First-principles data

[DFT-PBEsol] Mn1 Ru6 V5 [Cmmm] (remark: not the ground state): lattice constant a = 4.205 Å, lattice constant b = 12.58 Å, lattice constant c = 5.944 Å, density = 9.675 g/cm³, mean distance to the nearest neighbour = 2.538 Å, shortest distance between two atoms = 2.517 Å
[DFT-PBEsol] GdPt2In, (10-10) film, about 8 Å thick: lattice constant a = 4.545 Å, lattice constant b = 8.942 Å, mean distance to the nearest neighbour = 2.713 Å, height between the outermost atoms = 6.178 Å
[DFT-r2SCAN] I5 In4 Tl1 [Immm]: lattice constant a = 4.944 Å, lattice constant b = 6.990 Å, lattice constant c = 24.72 Å
[DFT-r2SCAN] chalcopyrite CuInS₂, Ta substitutional on Cu (Ta_Cu), 1/8 substitution: lattice constant a = 5.622 Å, lattice constant c = 11.11 Å, mean distance from the doped site to its 4 nearest neighbours = 2.347 Å, change in volume per atom = 3.467 %
[DFT-r2SCAN] Al7 Ga1 N8 [Fmm2]: lattice constant a = 6.590 Å, lattice constant b = 8.407 Å, lattice constant c = 11.42 Å
[DFT-r2SCAN] As3 Ga2 In2 P1 [Pm], Mg substitutional on Ga (Mg_Ga) (next to 3 As and 1 P), with 12.5% magnesium: lattice constant a = 5.848 Å, lattice constant b = 4.117 Å, lattice constant c = 8.302 Å, mean distance from the doped site to its 4 nearest neighbours = 2.555 Å, change in volume per atom = 0.893 %
[DFT-r2SCAN] NbRhNi [Amm2]: lattice constant a = 3.894 Å, lattice constant b = 3.587 Å, lattice constant c = 12.05 Å, density = 10.04 g/cm³, mean distance to the nearest neighbour = 2.621 Å, shortest distance between two atoms = 2.584 Å
[DFT-HSE06] Cd2 S1 Te5 Zn4 [Cm]: lattice constant a = 22.64 Å, lattice constant b = 4.363 Å, lattice constant c = 7.556 Å, density = 5.455 g/cm³, mean distance to the nearest neighbour = 2.588 Å, β of the conventional cell = 109.4 °